* SrAg2SiSeS3 (space group P1): r2SCAN (remark: signs depend on the cell's orientation) piezoelectric coefficient d11 2.8 pC/N, piezoelectric coefficient d12 -0.5 pC/N, piezoelectric coefficient d13 -4.4 pC/N, piezoelectric coefficient d14 -2.0 pC/N, piezoelectric coefficient d15 2.3 pC/N, piezoelectric coefficient d16 0.1 pC/N
* CdInSbTe (space group R3m): r²SCAN+rVV10 and r²SCAN (remark: signs depend on the cell's orientation) piezoelectric coefficient d15 1.6 pC/N, piezoelectric coefficient d22 0.1 pC/N, piezoelectric coefficient d31 -0.1 pC/N, piezoelectric coefficient d33 0.0 pC/N
* Al7N8Y (space group Cm): r2SCAN (remark: signs depend on the cell's orientation) piezoelectric coefficient d31 -0.5 pC/N, piezoelectric coefficient d32 1.5 pC/N, piezoelectric coefficient d33 -0.7 pC/N, piezoelectric coefficient d35 -4.2 pC/N
* Ba3PSb2 (space group P-62m): r²SCAN+rVV10 and r²SCAN (remark: signs depend on the cell's orientation) piezoelectric coefficient d11 1.0 pC/N
* CuGa5S8 (space group C2): r2SCAN (remark: signs depend on the cell's orientation) piezoelectric coefficient d14 0.7 pC/N, piezoelectric coefficient d16 1.3 pC/N, piezoelectric coefficient d21 1.3 pC/N, piezoelectric coefficient d22 -0.6 pC/N, piezoelectric coefficient d23 -1.0 pC/N, piezoelectric coefficient d25 0.4 pC/N
* Ca5Al6O14 (pentacalcium trialuminate) (space group Cmc21): r2SCAN (remark: signs depend on the cell's orientation) piezoelectric coefficient d15 -6.7 pC/N, piezoelectric coefficient d24 -0.7 pC/N, piezoelectric coefficient d31 0.6 pC/N, piezoelectric coefficient d32 -0.7 pC/N, piezoelectric coefficient d33 -0.2 pC/N
* FeTiSbO6 (space group P42nm): r²SCAN+U and HSE06 (remark: signs depend on the cell's orientation) piezoelectric coefficient d15 -2.5 pC/N, piezoelectric coefficient d31 -1.1 pC/N, piezoelectric coefficient d33 0.6 pC/N
* MgS4Ta2 (space group Imm2): r2SCAN (remark: signs depend on the cell's orientation) piezoelectric coefficient d15 -1.1 pC/N, piezoelectric coefficient d24 -9.0 pC/N, piezoelectric coefficient d31 -1.2 pC/N, piezoelectric coefficient d32 -0.3 pC/N, piezoelectric coefficient d33 0.7 pC/N